DFT results

[r²SCAN] Ag2CdCs2 (R-3m): formation energy = 0.0 eV per atom
[r2SCAN+rVV10] AuLiNb2O6 (R3): formation energy = -2.3 eV per atom
[r²SCAN] CuH2Y (P-6m2): formation energy = -0.2 eV per atom
[r²SCAN] B2CCeRh2 (I4/mmm): formation energy = -0.7 eV per atom
[r²SCAN] Li2OsV5 (P-4m2): formation energy = 0.3 eV per atom
[r2SCAN+U] BaNiO5Sm2 (Immm): formation energy = -3.1 eV per atom
[r²SCAN] C2KO6Sm (R-3): formation energy = -2.3 eV per atom
[r²SCAN] BrClO2Sb2 (Pm): formation energy = -1.2 eV per atom
[r²SCAN] LaO4RbTi (P4/nmm): formation energy = -3.2 eV per atom
[r²SCAN] ZnSiSb2 (I-42d): formation energy = 0.0 eV per atom
[r2SCAN+rVV10] As2K2Pt (Cmcm): formation energy = -0.4 eV per atom
[vdW-DF3-opt2] B4MoNb (P6/mmm): formation energy = -0.5 eV per atom
[r²SCAN] IrSbAs (P21/c): formation energy = -0.5 eV per atom
[r²SCAN] Cs8F48SbTa7 (R-3): formation energy = -3.4 eV per atom
[r2SCAN+rVV10] BrIIn2 (Amm2): formation energy = -0.6 eV per atom
[HSE06] Cl6Cs2MgZn (Fm-3m): formation energy = -1.8 eV per atom